Relaxed structures from a DFT study of NH2 adsorbed on bare monoclinic ZrO2(001)

They can include metastable forms and reference structures, such as a clean host or a free molecule. Learned potentials proposed many of the starting structures, and made any amorphous part.

A slab (H2NO64Zr32, net moment 1 μB), relaxed in r2SCAN+rVV10 with the first 24 atoms held:
99
Lattice="10.2553 0 0 0 10.4642 0 0 0 27" pbc="T T F"
O 4.068 3.734 5
O 9.196 3.734 5
O 4.068 8.966 5
O 9.196 8.966 5
O 1.314 1.067 5.239
O 6.441 1.067 5.239
O 1.314 6.299 5.239
O 6.441 6.299 5.239
Zr 2.827 5.001 5.897
Zr 7.954 5.001 5.897
Zr 2.827 10.233 5.897
Zr 7.954 10.233 5.897
Zr 0.121 2.426 6.085
Zr 5.249 2.426 6.085
Zr 0.121 7.658 6.085
Zr 5.249 7.658 6.085
O 1.55 3.726 6.686
O 6.678 3.726 6.686
O 1.55 8.959 6.686
O 6.678 8.959 6.686
O 3.697 1.302 6.989
O 8.825 1.302 6.989
O 3.697 6.534 6.989
O 8.825 6.534 6.989
O 3.953 3.987 7.612
O 9.08 3.992 7.614
O 3.957 9.224 7.598
O 9.082 9.222 7.613
O 0.928 1.583 7.975
O 6.055 1.587 7.974
O 0.93 6.813 7.968
O 6.058 6.815 7.97
Zr 2.49 2.841 8.508
Zr 7.617 2.84 8.504
Zr 2.496 8.068 8.493
Zr 7.623 8.068 8.505
Zr 4.807 0.234 8.807
Zr 9.937 0.235 8.815
Zr 4.819 5.46 8.81
Zr 9.934 5.473 8.813
O 1.23 4.19 9.338
O 6.362 4.179 9.345
O 1.227 9.409 9.335
O 6.372 9.432 9.323
O 3.261 1.32 9.739
O 8.393 1.331 9.739
O 3.271 6.552 9.73
O 8.397 6.56 9.733
O 3.61 3.881 10.247
O 8.739 3.9 10.249
O 3.626 9.123 10.198
O 8.754 9.133 10.251
O 0.53 6.29 10.649
O 5.652 6.263 10.64
O 0.517 1.045 10.656
O 5.638 1.034 10.662
Zr 2.092 10.224 11.147
Zr 2.083 5.001 11.161
Zr 7.207 5 11.178
Zr 7.203 10.224 11.156
Zr 4.377 2.373 11.508
Zr 9.519 2.401 11.478
Zr 4.394 7.63 11.455
Zr 9.556 7.644 11.499
O 0.804 3.675 12.003
O 5.927 3.661 12.022
O 5.994 8.84 11.965
O 0.85 8.904 12.037
O 2.893 1.226 12.387
O 8.033 1.254 12.382
O 2.908 6.505 12.368
O 8.074 6.492 12.367
O 3.257 9.144 12.871
O 3.177 3.939 12.953
O 8.294 3.947 12.986
O 8.323 9.181 12.995
O 0.164 1.541 13.326
O 5.332 6.735 13.277
O 0.214 6.791 13.341
O 5.279 1.526 13.351
Zr 6.719 2.822 13.891
Zr 1.605 2.854 13.894
Zr 1.759 8.032 13.887
Zr 6.767 8.033 13.87
Zr 3.97 0.188 14.126
Zr 9.1 0.296 14.072
Zr 4.085 5.429 14.058
Zr 9.181 5.493 14.079
O 0.363 9.351 14.726
O 5.588 9.41 14.689
O 0.409 4.199 14.757
O 5.565 4.178 14.771
O 7.901 1.528 15.005
O 2.789 1.629 14.972
O 2.833 6.641 14.984
O 7.923 6.737 14.986
N 2.617 9.428 15.633
H 2.073 10.144 16.105
H 2.85 8.691 16.297

A slab (H2NO64Zr32, net moment 1 μB), relaxed in r2SCAN+rVV10 with the first 24 atoms held:
99
Lattice="10.2553 0 0 0 10.4642 0 0 0 27" pbc="T T F"
O 4.068 3.734 5
O 9.196 3.734 5
O 4.068 8.966 5
O 9.196 8.966 5
O 1.314 1.067 5.239
O 6.441 1.067 5.239
O 1.314 6.299 5.239
O 6.441 6.299 5.239
Zr 2.827 5.001 5.897
Zr 7.954 5.001 5.897
Zr 2.827 10.233 5.897
Zr 7.954 10.233 5.897
Zr 0.121 2.426 6.085
Zr 5.249 2.426 6.085
Zr 0.121 7.658 6.085
Zr 5.249 7.658 6.085
O 1.55 3.726 6.686
O 6.678 3.726 6.686
O 1.55 8.959 6.686
O 6.678 8.959 6.686
O 3.697 1.302 6.989
O 8.825 1.302 6.989
O 3.697 6.534 6.989
O 8.825 6.534 6.989
O 3.957 3.992 7.598
O 9.082 3.99 7.613
O 3.953 9.219 7.612
O 9.08 9.225 7.614
O 0.93 1.581 7.968
O 6.058 1.583 7.97
O 0.928 6.816 7.975
O 6.055 6.82 7.974
Zr 2.496 2.836 8.493
Zr 7.623 2.836 8.505
Zr 2.49 8.073 8.509
Zr 7.617 8.073 8.505
Zr 4.818 0.228 8.811
Zr 9.934 0.241 8.813
Zr 4.807 5.466 8.807
Zr 9.936 5.467 8.815
O 1.228 4.177 9.335
O 6.372 4.2 9.323
O 1.23 9.422 9.338
O 6.362 9.412 9.346
O 3.271 1.32 9.73
O 8.397 1.329 9.733
O 3.261 6.552 9.739
O 8.393 6.564 9.74
O 3.626 3.891 10.198
O 3.61 9.114 10.247
O 8.739 9.133 10.249
O 8.754 3.902 10.252
O 5.653 1.032 10.64
O 0.53 1.058 10.649
O 0.517 6.277 10.656
O 5.638 6.267 10.662
Zr 2.092 4.993 11.147
Zr 7.203 4.993 11.156
Zr 2.083 10.233 11.161
Zr 7.206 10.233 11.178
Zr 4.394 2.399 11.455
Zr 9.556 2.412 11.499
Zr 4.377 7.606 11.508
Zr 9.519 7.633 11.478
O 5.994 3.609 11.965
O 0.851 3.672 12.036
O 0.804 8.907 12.004
O 5.927 8.895 12.023
O 2.909 1.273 12.368
O 8.074 1.261 12.367
O 2.893 6.46 12.387
O 8.033 6.487 12.382
O 3.257 3.912 12.87
O 8.324 3.949 12.996
O 3.177 9.172 12.953
O 8.294 9.18 12.986
O 5.333 1.504 13.277
O 0.215 1.56 13.341
O 0.164 6.774 13.326
O 5.28 6.759 13.35
Zr 1.76 2.8 13.886
Zr 6.768 2.801 13.87
Zr 1.606 8.086 13.894
Zr 6.718 8.055 13.891
Zr 4.085 0.198 14.059
Zr 9.182 0.261 14.079
Zr 3.971 5.42 14.126
Zr 9.099 5.53 14.072
O 0.362 4.119 14.725
O 5.588 4.178 14.69
O 0.41 9.432 14.756
O 5.564 9.41 14.772
O 2.833 1.411 14.984
O 7.923 1.505 14.986
O 7.9 6.762 15.006
O 2.789 6.861 14.972
N 2.618 4.196 15.632
H 2.072 4.91 16.106
H 2.852 3.456 16.294

A slab (H2NO64Zr32, net moment 1 μB), relaxed in r2SCAN+rVV10 with the first 24 atoms held:
99
Lattice="10.2553 0 0 0 10.4642 0 0 0 27" pbc="T T F"
O 4.068 3.734 5
O 9.196 3.734 5
O 4.068 8.966 5
O 9.196 8.966 5
O 1.314 1.067 5.239
O 6.441 1.067 5.239
O 1.314 6.299 5.239
O 6.441 6.299 5.239
Zr 2.827 5.001 5.897
Zr 7.954 5.001 5.897
Zr 2.827 10.233 5.897
Zr 7.954 10.233 5.897
Zr 0.121 2.426 6.085
Zr 5.249 2.426 6.085
Zr 0.121 7.658 6.085
Zr 5.249 7.658 6.085
O 1.55 3.726 6.686
O 6.678 3.726 6.686
O 1.55 8.959 6.686
O 6.678 8.959 6.686
O 3.697 1.302 6.989
O 8.825 1.302 6.989
O 3.697 6.534 6.989
O 8.825 6.534 6.989
O 3.955 3.99 7.613
O 9.084 3.992 7.598
O 3.952 9.225 7.614
O 9.081 9.219 7.612
O 0.93 1.583 7.971
O 6.058 1.581 7.968
O 0.927 6.82 7.974
O 6.056 6.816 7.975
Zr 2.495 2.836 8.504
Zr 7.624 2.836 8.493
Zr 2.49 8.072 8.504
Zr 7.617 8.073 8.509
Zr 4.806 0.241 8.813
Zr 9.946 0.228 8.81
Zr 4.809 5.467 8.815
Zr 9.934 5.466 8.806
O 1.245 4.2 9.323
O 6.355 4.177 9.334
O 1.235 9.412 9.345
O 6.358 9.422 9.338
O 3.269 1.328 9.732
O 8.399 1.32 9.73
O 3.265 6.564 9.739
O 8.389 6.552 9.739
O 8.754 3.891 10.198
O 3.612 9.133 10.248
O 8.738 9.114 10.247
O 3.627 3.902 10.251
O 0.525 1.032 10.64
O 5.658 1.058 10.649
O 0.511 6.267 10.662
O 5.645 6.277 10.656
Zr 7.22 4.992 11.147
Zr 2.076 4.992 11.156
Zr 2.079 10.233 11.178
Zr 7.211 10.234 11.161
Zr 4.429 2.413 11.499
Zr 9.522 2.399 11.455
Zr 4.391 7.634 11.478
Zr 9.505 7.606 11.508
O 0.867 3.609 11.965
O 5.979 3.673 12.037
O 0.799 8.896 12.023
O 5.932 8.907 12.003
O 2.947 1.261 12.366
O 8.037 1.273 12.368
O 2.906 6.487 12.382
O 8.021 6.459 12.387
O 8.385 3.912 12.87
O 3.196 3.95 12.995
O 3.167 9.18 12.985
O 8.305 9.171 12.953
O 0.206 1.504 13.276
O 5.343 1.56 13.341
O 5.292 6.774 13.326
O 0.152 6.759 13.35
Zr 1.641 2.802 13.87
Zr 6.889 2.8 13.888
Zr 1.591 8.055 13.89
Zr 6.733 8.087 13.894
Zr 9.214 0.197 14.058
Zr 4.054 0.262 14.079
Zr 9.098 5.42 14.126
Zr 3.971 5.53 14.071
O 5.488 4.119 14.725
O 0.462 4.178 14.689
O 0.437 9.41 14.772
O 5.537 9.432 14.756
O 7.962 1.41 14.984
O 2.795 1.505 14.985
O 2.773 6.763 15.006
O 7.916 6.861 14.972
N 7.747 4.195 15.63
H 7.204 4.91 16.104
H 7.986 3.456 16.291

A slab (H2NO64Zr32, net moment 1 μB), relaxed in r2SCAN+rVV10 with the first 24 atoms held:
99
Lattice="10.2553 0 0 0 10.4642 0 0 0 27" pbc="T T F"
O 4.068 3.734 5
O 9.196 3.734 5
O 4.068 8.966 5
O 9.196 8.966 5
O 1.314 1.067 5.239
O 6.441 1.067 5.239
O 1.314 6.299 5.239
O 6.441 6.299 5.239
Zr 2.827 5.001 5.897
Zr 7.954 5.001 5.897
Zr 2.827 10.233 5.897
Zr 7.954 10.233 5.897
Zr 0.121 2.426 6.085
Zr 5.249 2.426 6.085
Zr 0.121 7.658 6.085
Zr 5.249 7.658 6.085
O 1.55 3.726 6.686
O 6.678 3.726 6.686
O 1.55 8.959 6.686
O 6.678 8.959 6.686
O 3.697 1.302 6.989
O 8.825 1.302 6.989
O 3.697 6.534 6.989
O 8.825 6.534 6.989
O 3.949 3.992 7.618
O 9.078 3.989 7.612
O 3.956 9.222 7.616
O 9.076 9.217 7.619
O 0.938 1.577 7.955
O 6.06 1.582 7.968
O 0.936 6.81 7.964
O 6.059 6.816 7.968
Zr 2.486 2.841 8.507
Zr 7.61 2.847 8.506
Zr 2.491 8.071 8.504
Zr 7.609 8.078 8.515
Zr 4.817 0.235 8.816
Zr 9.943 0.238 8.798
Zr 4.807 5.475 8.812
Zr 9.935 5.472 8.806
O 1.216 4.175 9.347
O 6.348 4.186 9.346
O 1.229 9.412 9.335
O 6.364 9.423 9.355
O 3.281 1.337 9.733
O 8.406 1.336 9.73
O 3.276 6.571 9.733
O 8.403 6.572 9.735
O 8.729 3.91 10.243
O 3.598 3.904 10.259
O 3.618 9.141 10.252
O 8.746 9.143 10.274
O 0.544 1.06 10.603
O 5.664 1.058 10.648
O 0.53 6.285 10.632
O 5.666 6.298 10.637
Zr 2.06 4.992 11.179
Zr 7.198 5.005 11.176
Zr 2.068 10.225 11.165
Zr 7.221 10.25 11.198
Zr 9.52 2.386 11.448
Zr 4.388 2.389 11.477
Zr 4.41 7.636 11.484
Zr 9.534 7.628 11.48
O 0.804 3.66 12.031
O 5.921 3.679 12.018
O 0.859 8.851 12.005
O 5.978 8.895 12.028
O 2.934 1.224 12.372
O 8.053 1.286 12.375
O 2.954 6.46 12.364
O 8.06 6.496 12.375
O 3.167 3.901 13.015
O 8.299 3.95 12.976
O 3.226 9.132 12.986
O 8.346 9.199 13.06
O 0.245 1.448 13.184
O 5.321 1.505 13.296
O 0.231 6.685 13.281
O 5.354 6.75 13.299
Zr 1.608 2.771 13.893
Zr 6.763 2.8 13.879
Zr 1.682 7.974 13.876
Zr 6.79 8.058 13.9
Zr 4.068 0.205 14.078
Zr 4.095 5.434 14.067
Zr 9.174 5.461 14.078
Zr 9.273 0.281 14.177
O 0.509 9.301 14.736
O 0.388 4.094 14.768
O 5.582 4.155 14.759
O 5.56 9.397 14.755
O 2.795 1.461 15.001
O 7.895 1.515 14.981
O 2.844 6.664 14.988
O 7.952 6.726 14.989
N 0.189 1.275 15.985
H 0.957 0.808 16.465
H 10.145 2.099 16.507
